DFT results

We ran DD-RSH-CAM on K on Si's site in zinc-blende GeSi (F-43m) and found that its distance from the K atom to its nearest neighbour, Ge (charge +1) is 2.75 Å, its displacement of the K atom from the lattice site (charge +1) is 1.27 Å, its distance from the K atom to its nearest neighbour, Ge (charge 0) is 2.76 Å, its displacement of the K atom from the lattice site (charge 0) is 1.33 Å, its distance from the K atom to its nearest neighbour, Ge (charge -1) is 2.78 Å and its displacement of the K atom from the lattice site (charge -1) is 1.36 Å. We ran DD-RSH-CAM on the K interstitial in α-GeTe (remark: the guest may have taken a host atom's site; this charge state isn't settled) and found that its distance from the K atom to its nearest neighbour, Ge (charge +1) is 3.06 Å and its distance from the K atom to its nearest neighbour, Te (charge -1) is 3.22 Å.